With r2SCAN with spin–orbit coupling + Boltzmann transport with a constant mean free path, we obtain for MAX-phase Ti2GeC (relaxed using the r2SCAN functional) (remark: the same calculation in r2SCAN missed its lab check) a 1/(e·abs(mean RH)) at 295 K of 3.60 ×10²² cm⁻³ and a ratio of Hall mobility to mean free path (in nm) at 295 K of 1.36 cm²/Vs. With DFT (PBEsol), we obtain for diffusion of the Al interstitial or interstitialcy along the Σ5 (210)[001] symmetric tilt grain boundary in diamond-cubic Si (q = +1 e) (remark: not checked against measurements; no finite-size charge correction; not relaxed in its magnetic state) a lowest activation energy for migration along the boundary minus that in the bulk of -0.61 eV. Calculations on a single gold adatom on Au(111) under a 1.5% biaxial tensile strain with transition-state theory on r2SCAN+rVV10 (remark: not checked against measurements; only a scale, as the barrier is under 3 kT) yield a single-path hopping rate in the most favorable direction at 400 °C of 1.2e+11 s⁻¹. With binary-encounter-Bethe (BEB) theory on Hartree-Fock orbitals with an ωB97M-V threshold, we obtain for gaseous Hf(OEt)3 (name: triethoxohafnium) (remark: not checked against measurements; Hartree-Fock's electronic state may differ from DFT's) a total electron-impact ionization cross section Q_ion(50 eV) of 22.8 Å², a total electron-impact ionization cross section Q_ion(70 eV) of 24.6 Å², a total electron-impact ionization cross section Q_ion(100 eV) of 24.4 Å², a total electron-impact ionization cross section Q_ion(200 eV) of 19.8 Å², a total electron-impact ionization cross section Q_ion(500 eV) of 11.9 Å² and a total electron-impact ionization cross section Q_ion(1000 eV) of 7.25 Å². Calculations on a free-standing (101) slab of nonpolar orthorhombic (Pbcn) ZrO2 with 7 cation layers (indices in the a, b, c = 5.0, 5.6, 5.2 Å setting, adsorbate-free) with r2SCAN+rVV10 (remark: not checked against measurements; the Pbcn crystal isn't quite a minimum) yield a magnitude of the in-plane cation–anion polar displacement at the film center of 0.135 Å and a magnitude of the out-of-plane cation–anion polar displacement at the film center of 0.008 Å. Calculations on the reaction MoO2Cl2* + Si* → MoO2Cl* + SiCl* on Si-terminated Mo5Si3(110) with r2SCAN+rVV10//rev-vdW-DF2 (remark: the same calculation in rev-vdW-DF2 missed its lab check; a lower minimum lies just before the saddle) yield a reaction barrier referenced to the separately adsorbed reactants of 0.66 eV. Calculations on Ti on Ge's site in diamond-cubic Ge [Fd-3m] (in its lowest form at each charge) with r2SCAN meta-GGA yield a principal value of the isotropic elastic dipole tensor, P, for q = 0 (positive = expansive) of 3.4 eV. Calculations on the reaction MoF6 → MoF5* + F* on bare Cu(100) surface (1.01 nm² periodic slab model) with RPBE//r2SCAN+rVV10 (remark: not checked against measurements) yield a ΔEr for forming the adsorbed products from the non-interacting reactants of 0.73 eV. With binary-encounter-Bethe (BEB) theory on Hartree-Fock orbitals with an ωB97M-V threshold, we obtain for gaseous Sb(vinyl)Cl2 (name: dichloro(vinyl)antimony) (remark: not checked against measurements) a maximum total electron-impact ionization cross section of 14.9 Å² and an electron energy E_max at peak ionization cross section of 68 eV. With ωB97M-V/SMD//B3LYP-D4, we obtain for Si–Si bond breaking by F⁻ attack on Si(SiH3)2(OH)-SiH3 in water (cluster model for Si) (no further explicit waters, etchant at 1 mol/L, associative path) (remark: this method missed its lab check; the change with temperature is unreliable; with so few waters the separated reactants lie too high, so the etchant seems too reactive) a ΔG‡ at 80 °C (maximum rise in G from the reactants or any prior minimum) of 27.7 kJ/mol and a log10 of the per-bond transition state theory rate in s⁻¹ at 80 °C in 1 M etchant of 8.8. With transition-state theory on ωB97M-V//r2SCAN+rVV10, we obtain for the reaction O-Ta(NtBu)(NEt2)2* + H2O → O-Ta(NtBu)(NEt2)(OH)* + HNEt2 (co-reactant's ligand exchange; following O-H* + Ta(NtBu)(NEt2)3 → O-Ta(NtBu)(NEt2)2* + HNEt2; the grafted Ta is bonded to two O of the surface) on amorphous InGaZnO4 with 6.9 OH per nm² (1.16 nm² cell) (remark: r2SCAN+rVV10 missed its lab check on barriers; a higher saddle may lie on the way; one patch of a glass that a learned potential made; the reference surface relaxed to a lower form) a log10 of the rate coefficient in s⁻¹ for crossing the barrier out of the adsorbed state at 400 °C of 6.8. Calculations on the gas-phase dissociative ionization e⁻ + SiMe(OH)3 → SiMe(OH)2 + OH⁺ + 2 e⁻ with r2SCAN-D4//ωB97X-D3(BJ) (remark: not checked against measurements) yield a minimum energy thermochemically required for the reaction at 0 K of 18.56 eV.